Calculated properties

one H atom captured in an O vacancy in a-InGaSnO_x (In:Ga:Sn = 4:1:1), q = -1, H–In = 1.73 Å, nearest O at 2.54 Å from H by r2SCAN (remark: a learned potential made the glass; this method's wavenumbers just missed their lab check) → wavenumber of the stiffest harmonic H mode 1764 cm-1, Bader atomic charge of H -0.37 e
wurtzite AlN co-doped with Li (8.33% of cation sites) and Ta (8.33% of cation sites), zero stress, one Al₄₀Li₄Ta₄N₄₈ SQS supercell, coherent switching path through the planar layered-hexagonal structure by r²SCAN+rVV10 → average relative displacement of anions and cations on polarization reversal 1.073 Å, average dynamical charge per anion along the switching path -2.98 e